DFT results

MgZnAl4O8 in F-43m was studied in DFT (LDA) (remark: doubtful: it includes the strain energy of another functional's geometry), where its heat of formation equals -3.1 eV atom⁻¹.
Ga3P2As in P3m1 (+1.5% shear strain between [11-20] and [0001]) was studied in PBE+D3(BJ) (remark: doubtful), where its electron effective mass equals 0.18 m0.